Relaxed structures from a DFT study of Mn on Si's site at the 30° Shockley partial in Si (Fd-3m)

They can include metastable forms and reference structures, such as a clean host or a free molecule. Learned potentials proposed many of the starting structures, and made any amorphous part.

The defect in the dipole's cell (MnSi575, net moment 3 μB), relaxed in r2SCAN:
576
Lattice="20.5541 -18.8822 0.9265 19.5229 18.8822 -0.7957 0 0 15.3992" pbc="T T T"
Si 11.983 6.65 -0.265
Si 11.991 9.03 -0.308
Si 27.567 9.823 -0.275
Si 25.386 6.665 -0.186
Si 25.364 9.016 -0.191
Si 14.232 9.809 -0.197
Si 14.256 12.177 -0.175
Si 16.552 3.532 -0.082
Si 23.231 3.526 -0.075
Si 16.5 5.888 -0.148
Si 23.175 5.879 -0.129
Si 18.726 6.666 -0.122
Si 18.706 9.023 -0.137
Si 20.93 9.805 -0.136
Si 20.938 12.162 -0.107
Si 23.158 12.948 -0.136
Si 16.498 12.953 -0.114
Si 23.192 15.305 -0.069
Si 21.022 2.738 -0.045
Si 16.556 15.312 -0.043
Si 18.798 16.106 -0.019
Si 12.38 -0.411 0.142
Si 18.922 -0.398 0.084
Si 14.552 0.389 0.071
Si 21.13 0.384 0.063
Si 12.422 -2.778 0.266
Si 25.738 -2.77 0.286
Si 28.083 -6.675 0.428
Si 10.288 -6.034 0.431
Si 10.284 -3.726 0.434
Si 8.048 -6.727 0.55
Si 30.35 -3.523 0.547
Si 30.33 -5.892 0.558
Si 5.876 -2.773 0.667
Si 32.604 -2.732 0.848
Si 5.951 -0.392 0.846
Si 3.786 0.409 0.935
Si 39.536 -0.407 1.056
Si 37.341 0.396 1.101
Si 4.062 2.763 1.16
Si 6.33 3.528 1.245
Si 32.802 -0.382 1.263
Si 6.374 5.891 1.323
Si 33.106 3.604 1.416
Si 33.128 5.943 1.466
Si 8.624 6.642 1.527
Si 30.899 2.858 1.621
Si 28.701 6.703 1.584
Si 28.688 9.045 1.616
Si 10.88 9.818 1.603
Si 9.185 -0.624 1.717
Si 10.95 2.694 1.684
Si 13.136 5.88 1.687
Si 26.51 5.87 1.715
Si 15.357 9.029 1.742
Si 24.253 9.798 1.742
Si 24.351 2.734 1.849
Si 13.174 3.516 1.766
Si 26.559 3.506 1.751
Si 19.843 5.88 1.811
Si 15.367 6.667 1.763
Si 22.06 6.662 1.796
Si 22.037 9.015 1.784
Si 17.589 9.808 1.785
Si 24.253 12.148 1.77
Si 17.606 12.168 1.813
Si 19.835 12.952 1.827
Si 17.681 2.743 1.866
Si 19.898 3.525 1.868
Si 19.886 15.31 1.898
Si 22.111 16.107 1.879
Si 15.599 -0.399 2.044
Si 22.253 -0.408 1.995
Si 28.812 -0.41 1.973
Si 11.246 0.368 2.039
Si 17.805 0.391 2.007
Si 24.45 0.381 1.973
Si 17.956 -16.118 2.083
Si 20.183 -15.322 2.071
Si 20.235 -12.965 2.146
Si 20.172 -3.54 2.123
Si 15.726 -2.754 2.131
Si 22.388 -2.76 2.135
Si 15.817 -12.16 2.195
Si 22.465 -12.182 2.168
Si 15.818 -9.811 2.224
Si 22.482 -9.823 2.2
Si 18.034 -9.029 2.191
Si 18.011 -6.676 2.182
Si 24.703 -6.686 2.236
Si 13.569 -5.907 2.24
Si 20.228 -5.894 2.177
Si 13.527 -3.553 2.192
Si 26.896 -3.541 2.249
Si 11.385 -9.069 2.338
Si 24.715 -9.046 2.253
Si 26.934 -5.902 2.323
Si 9.169 -2.884 2.326
Si 30.872 0.602 2.253
Si 29.2 -9.859 2.417
Si 11.374 -6.729 2.365
Si 29.123 -2.728 2.36
Si 31.46 -6.691 2.505
Si 6.941 -5.955 2.493
Si 6.96 -3.616 2.542
Si 33.703 -5.913 2.674
Si 33.752 -3.548 2.749
Si 7.254 0.365 2.696
Si 36.016 -2.777 2.821
Si 2.713 -0.406 2.851
Si 0.522 0.399 2.899
Si 36.283 -0.419 3.025
Si 34.116 0.381 3.106
Si 7.476 2.705 3.153
Si 34.196 2.762 3.289
Si 32.025 6.716 3.41
Si 9.747 3.431 3.541
Si 29.788 3.712 3.51
Si 9.752 5.822 3.486
Si 29.785 6.022 3.523
Si 11.989 6.641 3.591
Si 25.396 6.663 3.65
Si 11.996 9.018 3.554
Si 27.581 9.81 3.567
Si 14.318 2.738 3.734
Si 27.652 2.758 3.694
Si 16.495 5.883 3.705
Si 23.183 5.88 3.717
Si 18.721 6.664 3.729
Si 18.705 9.022 3.712
Si 25.37 9.017 3.65
Si 14.233 9.809 3.658
Si 20.93 9.806 3.713
Si 14.256 12.177 3.684
Si 20.943 12.164 3.741
Si 16.497 12.951 3.744
Si 23.165 12.952 3.711
Si 21.027 2.74 3.802
Si 16.545 3.525 3.771
Si 23.236 3.526 3.771
Si 16.552 15.311 3.819
Si 23.213 15.31 3.776
Si 18.79 16.105 3.838
Si 18.948 -0.397 3.929
Si 25.519 -0.406 3.934
Si 21.148 0.387 3.913
Si 27.691 0.391 3.856
Si 21.272 -16.116 3.989
Si 16.879 -15.315 4.032
Si 23.515 -15.323 4.019
Si 19.054 -2.751 4.037
Si 12.229 -0.428 4.049
Si 14.443 0.387 3.954
Si 16.914 -12.959 4.102
Si 23.573 -12.964 4.096
Si 19.134 -12.173 4.08
Si 19.142 -9.816 4.113
Si 21.366 -9.035 4.122
Si 21.347 -6.679 4.111
Si 16.901 -5.892 4.108
Si 23.572 -5.902 4.144
Si 16.847 -3.54 4.057
Si 23.52 -3.546 4.082
Si 12.416 -2.774 4.123
Si 25.74 -2.753 4.131
Si 25.816 -12.19 4.165
Si 12.507 -9.834 4.235
Si 25.841 -9.823 4.192
Si 14.711 -9.029 4.159
Si 14.691 -6.68 4.154
Si 28.082 -9.045 4.313
Si 28.091 -6.667 4.272
Si 10.244 -5.915 4.287
Si 10.225 -3.553 4.297
Si 30.347 -3.466 4.331
Si 8.044 -6.725 4.397
Si 30.332 -5.853 4.378
Si 5.916 -2.791 4.51
Si 6.128 -0.429 4.634
Si 32.632 -2.738 4.666
Si 3.919 0.391 4.741
Si 30.934 0.611 4.71
Si 39.498 -0.408 4.945
Si 32.988 -0.403 5.007
Si 37.309 0.397 5.002
Si 4.081 2.755 5
Si 6.344 3.519 5.078
Si 33.134 3.616 5.233
Si 6.384 5.887 5.165
Si 30.933 2.87 5.341
Si 33.139 5.954 5.31
Si 8.63 6.645 5.372
Si 10.874 9.841 5.447
Si 10.922 2.68 5.55
Si 13.127 5.868 5.547
Si 28.691 6.735 5.48
Si 28.685 9.068 5.489
Si 13.159 3.501 5.625
Si 26.539 3.551 5.613
Si 26.498 5.903 5.577
Si 15.362 6.659 5.615
Si 22.063 6.662 5.643
Si 15.356 9.023 5.594
Si 22.038 9.015 5.632
Si 17.589 9.804 5.636
Si 24.252 9.797 5.586
Si 24.249 12.146 5.621
Si 28.992 -0.361 5.69
Si 17.687 2.745 5.714
Si 24.344 2.745 5.706
Si 19.903 3.527 5.717
Si 19.846 5.881 5.659
Si 17.61 12.163 5.664
Si 19.84 12.951 5.676
Si 19.894 15.309 5.744
Si 22.122 16.107 5.722
Si 17.832 0.393 5.838
Si 24.436 0.392 5.848
Si 17.955 -16.115 5.942
Si 20.182 -15.317 5.928
Si 15.635 -0.399 5.855
Si 22.243 -0.403 5.866
Si 20.235 -12.96 5.999
Si 15.826 -12.152 6.04
Si 22.465 -12.173 6.02
Si 18.038 -9.024 6.043
Si 18.013 -6.671 6.036
Si 20.23 -5.89 6.029
Si 13.535 -3.554 6.042
Si 20.175 -3.536 5.975
Si 15.733 -2.753 5.975
Si 22.391 -2.755 5.987
Si 11.091 0.348 5.99
Si 15.823 -9.804 6.075
Si 22.486 -9.814 6.051
Si 24.72 -9.034 6.103
Si 24.715 -6.67 6.084
Si 13.576 -5.906 6.083
Si 26.92 -3.511 6.088
Si 11.387 -9.063 6.164
Si 11.379 -6.728 6.167
Si 26.95 -5.879 6.165
Si 29.155 -2.688 6.169
Si 29.201 -9.854 6.265
Si 31.446 -6.659 6.344
Si 6.935 -5.959 6.346
Si 9.143 -2.873 6.303
Si 6.942 -3.622 6.42
Si 33.693 -5.901 6.527
Si 33.735 -3.534 6.607
Si 7.089 0.394 6.649
Si 35.998 -2.767 6.676
Si 2.775 -0.405 6.654
Si 0.581 0.398 6.716
Si 36.176 -0.403 6.912
Si 9.14 -0.62 6.96
Si 33.981 0.426 6.997
Si 7.447 2.724 7.023
Si 34.166 2.789 7.142
Si 29.842 3.581 7.325
Si 9.745 5.831 7.339
Si 32.031 6.726 7.255
Si 9.732 3.442 7.397
Si 29.826 5.933 7.357
Si 11.982 6.655 7.441
Si 11.988 9.038 7.401
Si 27.566 9.831 7.422
Si 27.662 2.778 7.526
Si 25.379 6.684 7.504
Si 25.36 9.029 7.503
Si 14.231 9.811 7.506
Si 14.254 12.179 7.53
Si 27.84 0.43 7.598
Si 14.333 2.736 7.581
Si 16.553 3.532 7.62
Si 23.23 3.529 7.627
Si 16.501 5.888 7.554
Si 23.175 5.882 7.572
Si 18.727 6.667 7.579
Si 18.708 9.023 7.564
Si 20.932 9.805 7.564
Si 20.939 12.162 7.594
Si 23.159 12.946 7.564
Si 16.498 12.953 7.589
Si 23.193 15.303 7.632
Si 25.637 -0.389 7.74
Si 21.023 2.74 7.656
Si 16.556 15.313 7.662
Si 18.799 16.106 7.683
Si 21.288 -16.115 7.833
Si 12.38 -0.41 7.843
Si 18.929 -0.396 7.795
Si 14.552 0.389 7.774
Si 21.139 0.388 7.782
Si 16.866 -15.313 7.885
Si 23.528 -15.323 7.86
Si 23.58 -12.963 7.94
Si 19.133 -12.17 7.932
Si 16.845 -3.533 7.91
Si 23.538 -3.531 7.929
Si 19.055 -2.748 7.89
Si 16.912 -12.955 7.953
Si 25.823 -12.192 8.01
Si 19.147 -9.813 7.963
Si 25.845 -9.822 8.039
Si 14.709 -9.027 8.009
Si 21.371 -9.029 7.972
Si 14.684 -6.678 8.007
Si 21.358 -6.671 7.959
Si 16.896 -5.887 7.96
Si 23.584 -5.889 7.992
Si 12.422 -2.777 7.966
Si 25.764 -2.739 7.973
Si 12.495 -9.811 8.084
Si 28.09 -6.655 8.121
Si 10.288 -6.032 8.13
Si 10.284 -3.724 8.134
Si 28.083 -9.037 8.161
Si 8.047 -6.722 8.248
Si 30.323 -5.826 8.228
Si 30.329 -3.433 8.181
Si 5.877 -2.774 8.368
Si 32.606 -2.715 8.527
Si 5.95 -0.393 8.547
Si 3.785 0.409 8.638
Si 39.548 -0.408 8.764
Si 37.357 0.398 8.811
Si 32.864 -0.369 8.918
Si 4.062 2.764 8.861
Si 6.331 3.531 8.944
Si 6.376 5.896 9.023
Si 33.126 3.626 9.104
Si 33.141 5.962 9.161
Si 8.625 6.651 9.226
Si 30.908 2.929 9.281
Si 28.701 6.733 9.287
Si 28.689 9.067 9.318
Si 10.868 9.859 9.3
Si 9.184 -0.624 9.416
Si 10.95 2.694 9.384
Si 26.542 3.579 9.443
Si 13.136 5.881 9.388
Si 26.502 5.922 9.414
Si 15.356 9.031 9.443
Si 24.255 9.798 9.445
Si 13.174 3.517 9.467
Si 19.845 5.88 9.512
Si 15.367 6.669 9.463
Si 22.062 6.663 9.499
Si 22.039 9.016 9.485
Si 17.589 9.809 9.486
Si 24.254 12.147 9.472
Si 17.605 12.169 9.516
Si 19.835 12.952 9.528
Si 28.853 -0.341 9.578
Si 17.683 2.744 9.567
Si 24.36 2.747 9.551
Si 19.901 3.526 9.571
Si 19.885 15.31 9.6
Si 22.111 16.105 9.581
Si 15.6 -0.399 9.747
Si 22.311 -0.394 9.701
Si 11.245 0.368 9.739
Si 17.807 0.392 9.711
Si 24.532 0.395 9.679
Si 17.964 -16.115 9.783
Si 20.189 -15.318 9.772
Si 20.239 -12.96 9.847
Si 20.191 -3.529 9.824
Si 15.728 -2.752 9.832
Si 22.413 -2.747 9.837
Si 30.926 0.659 9.776
Si 22.469 -12.175 9.868
Si 15.828 -12.147 9.893
Si 15.826 -9.8 9.923
Si 22.488 -9.815 9.9
Si 18.042 -9.019 9.891
Si 18.021 -6.666 9.881
Si 24.714 -6.67 9.934
Si 13.572 -5.902 9.941
Si 20.239 -5.884 9.876
Si 13.529 -3.549 9.893
Si 26.916 -3.51 9.942
Si 11.389 -9.058 10.039
Si 24.721 -9.034 9.952
Si 26.945 -5.877 10.018
Si 9.169 -2.884 10.026
Si 29.131 -2.661 10.033
Si 29.199 -9.847 10.115
Si 11.376 -6.722 10.066
Si 31.437 -6.631 10.198
Si 6.942 -5.956 10.195
Si 6.96 -3.618 10.243
Si 33.693 -5.898 10.371
Si 33.734 -3.534 10.447
Si 7.254 0.365 10.396
Si 36.005 -2.772 10.52
Si 2.714 -0.407 10.556
Si 0.522 0.399 10.608
Si 36.28 -0.418 10.73
Si 34.11 0.386 10.806
Si 7.476 2.706 10.852
Si 34.194 2.766 10.983
Si 32.037 6.731 11.108
Si 9.747 3.433 11.239
Si 29.806 3.751 11.195
Si 9.752 5.825 11.183
Si 29.798 6.051 11.221
Si 11.99 9.034 11.244
Si 11.986 6.651 11.285
Si 27.583 9.81 11.276
Si 14.319 2.737 11.433
Si 27.657 2.843 11.36
Si 16.495 5.884 11.404
Si 23.185 5.881 11.42
Si 18.722 6.665 11.429
Si 25.397 6.67 11.364
Si 18.706 9.022 11.412
Si 25.37 9.021 11.359
Si 14.229 9.816 11.356
Si 20.931 9.806 11.414
Si 14.248 12.186 11.382
Si 20.944 12.164 11.441
Si 23.167 12.95 11.413
Si 16.491 12.955 11.443
Si 27.838 0.516 11.498
Si 21.033 2.741 11.503
Si 16.545 3.526 11.471
Si 23.242 3.527 11.475
Si 16.542 15.315 11.519
Si 23.214 15.308 11.477
Si 18.783 16.106 11.538
Si 18.964 -0.394 11.625
Si 21.171 0.389 11.608
Si 21.273 -16.115 11.691
Si 16.879 -15.313 11.729
Si 23.516 -15.321 11.719
Si 19.061 -2.748 11.734
Si 12.227 -0.428 11.749
Si 25.652 -0.368 11.655
Si 14.44 0.387 11.653
Si 16.916 -12.956 11.801
Si 23.574 -12.962 11.796
Si 19.136 -12.169 11.78
Si 19.147 -9.811 11.813
Si 21.372 -9.027 11.821
Si 21.359 -6.668 11.81
Si 16.906 -5.888 11.807
Si 23.587 -5.885 11.844
Si 16.852 -3.536 11.756
Si 23.554 -3.523 11.786
Si 12.416 -2.774 11.823
Si 25.785 -2.726 11.841
Si 25.817 -12.186 11.865
Si 12.514 -9.823 11.935
Si 25.843 -9.817 11.891
Si 14.718 -9.021 11.859
Si 14.696 -6.674 11.854
Si 28.083 -9.034 12.012
Si 28.088 -6.651 11.972
Si 10.245 -5.914 11.988
Si 10.225 -3.553 11.998
Si 8.046 -6.725 12.102
Si 30.309 -5.791 12.089
Si 30.311 -3.366 12.07
Si 5.917 -2.792 12.21
Si 30.888 0.638 12.171
Si 6.13 -0.43 12.334
Si 32.618 -2.723 12.37
Si 3.921 0.391 12.442
Si 32.923 -0.387 12.688
Si 39.484 -0.407 12.651
Si 37.288 0.397 12.712
Si 4.081 2.755 12.7
Si 6.345 3.519 12.777
Si 33.124 3.606 12.928
Si 6.383 5.888 12.863
Si 30.925 2.84 13.012
Si 33.135 5.946 13.009
Si 8.63 6.646 13.07
Si 10.871 9.847 13.139
Si 10.922 2.681 13.248
Si 13.126 5.87 13.239
Si 28.7 6.718 13.191
Si 28.689 9.056 13.196
Si 13.158 3.502 13.32
Si 26.554 3.532 13.326
Si 26.506 5.888 13.287
Si 15.361 6.661 13.312
Si 22.064 6.662 13.344
Si 15.354 9.024 13.289
Si 22.038 9.014 13.333
Si 17.588 9.805 13.334
Si 24.253 9.795 13.294
Si 24.25 12.144 13.325
Mn 29.074 -0.402 13.395
Si 17.687 2.745 13.412
Si 24.353 2.742 13.408
Si 19.903 3.526 13.416
Si 19.847 5.881 13.358
Si 17.609 12.164 13.36
Si 19.839 12.951 13.374
Si 19.892 15.309 13.441
Si 22.12 16.107 13.42
Si 15.635 -0.4 13.55
Si 17.832 0.392 13.529
Si 24.473 0.388 13.54
Si 17.946 -16.116 13.643
Si 20.176 -15.32 13.629
Si 22.269 -0.402 13.557
Si 20.232 -12.962 13.699
Si 15.823 -12.157 13.74
Si 22.462 -12.176 13.72
Si 18.037 -9.025 13.742
Si 18.014 -6.672 13.734
Si 20.232 -5.89 13.727
Si 13.534 -3.555 13.741
Si 20.18 -3.536 13.672
Si 15.732 -2.753 13.673
Si 22.397 -2.754 13.684
Si 11.09 0.349 13.689
Si 15.821 -9.807 13.774
Si 22.483 -9.817 13.75
Si 24.716 -9.039 13.803
Si 24.709 -6.677 13.786
Si 13.576 -5.907 13.783
Si 26.925 -3.526 13.811
Si 11.388 -9.067 13.865
Si 11.379 -6.731 13.868
Si 26.942 -5.892 13.873
Si 29.2 -9.852 13.962
Si 31.438 -6.648 14.037
Si 6.936 -5.959 14.049
Si 9.143 -2.873 14.004
Si 29.157 -2.734 14.041
Si 6.943 -3.622 14.121
Si 33.686 -5.896 14.228
Si 33.724 -3.528 14.308
Si 7.091 0.394 14.349
Si 35.986 -2.764 14.378
Si 2.773 -0.406 14.352
Si 0.579 0.397 14.415
Si 36.119 -0.397 14.612
Si 9.141 -0.62 14.66
Si 33.899 0.425 14.709
Si 7.447 2.724 14.722
Si 34.144 2.782 14.847
Si 29.844 3.5 15.036
Si 9.745 5.83 15.037
Si 32.022 6.704 14.957
Si 9.732 3.442 15.095
Si 29.827 5.874 15.062
Si 27.67 2.671 15.218
Si 14.332 2.737 15.278
Si 27.803 0.286 15.364
Si 21.284 -16.117 15.532
Si 25.586 -0.424 15.476
Si 16.851 -15.321 15.586
Si 23.525 -15.326 15.559
Si 23.577 -12.967 15.639
Si 19.126 -12.178 15.632
Si 23.518 -3.552 15.631
Si 16.841 -3.538 15.607
Si 19.05 -2.752 15.585
Si 16.903 -12.963 15.654
Si 25.82 -12.198 15.709
Si 19.14 -9.821 15.663
Si 25.84 -9.831 15.738
Si 14.703 -9.037 15.709
Si 21.364 -9.039 15.672
Si 14.68 -6.686 15.706
Si 21.347 -6.683 15.66
Si 16.892 -5.893 15.658
Si 23.571 -5.907 15.694
Si 12.489 -9.828 15.785
Si 28.079 -9.053 15.863
